Simulation summary

- the reaction cyclo[CH(O)CHCHCHCHCH]* → C6H6* + O* on Ru(10-11): optB88-vdW//rev-vdW-DF2 (remark: not checked against measurements) Δ_rE for separately adsorbed species -1.09 eV
- amorphous SiO2 with 4.1 OH per 100 Å² of surface, reaction O-H* + MoCl5 → O-MoCl4* + HCl, 1.45 nm² of surface per supercell: optB88-vdW//r²SCAN+rVV10 (remark: not checked against measurements; one patch of a glass that a learned potential made; the slab has a lower form) energy change of reaction from isolated reactants to adsorbed products -0.80 eV, energy of the separated products relative to the separated reactants -0.40 eV, reaction energy between isolated reactants and isolated products, surface annealed -0.63 eV, desorption energy E_des of the gas-phase product 0.40 eV
- reaction MoCp(CO)2(NO)* → MoCp(CO)2* + NO* on Mo(321): optB88-vdW//rev-vdW-DF2 (remark: this method puts whole depositions too far uphill) Δ_rE for separately adsorbed species -0.11 eV